First-principles data

With r2SCAN+rVV10, we obtain for CoAg3 (Pm-3m) a magnetic moment of 0.48 μ_B/atom.

With PBE+D3(BJ), we obtain for a sheet of FeVS<sub>2</sub>Te<sub>2</sub> (Cm) (1 layer) a magnetic moment of 0.11 μ_B/atom.

Calculations on a fcc nickel(001) slab (7.0 Å film) with PBE yield a magnetic moment of 0.67 μ_B/atom.

With PBEsol, we obtain for a BaCo<sub>2</sub>As<sub>2</sub>(101) slab (I4/mmm) (3.7 Å film) a magnetic moment of 0.36 μ_B/atom.

Calculations on a (001) film of Fe<sub>3</sub>Ni<sub>2</sub> (about 13 Å thick ({100} on the underlying tetragonal axes)) with PBEsol yield a magnetic moment of 1.83 μ_B/atom.

Calculations on cobalt (Im-3m) with PBE yield a magnetic moment of 1.74 μ_B/atom. In experiments on it, the saturation moment per atom is 1.41 μB (bcc).

With LDA (VWN), we obtain for Co3Fe (Pm-3m) a magnetic moment of 1.73 μ_B/atom.

Calculations on a L12 Fe<sub>3</sub>Pt(111) slab (6.4 Å film) with WC yield a magnetic moment of 2.18 μ_B/atom.

With PBEsol, we obtain for a L10 NiFe(110) slab (3.5 Å film) a magnetic moment of 1.81 μ_B/atom.

With r2SCAN+rVV10, we obtain for a sheet of MnFeP<sub>2</sub>S<sub>6</sub> (C2) (2 layers) a magnetic moment of 0.90 μ_B/atom.

With WC, we obtain for a (001) film of MgFe2O3 (about 13 Å thick, with Ni for the outermost Fe) a magnetic moment of 0.95 μ_B/atom.

With PBE, we obtain for the (110) surface of MnCoPd2 (Pmmm) (4.4 Å film) a magnetic moment of 1.67 μ_B/atom.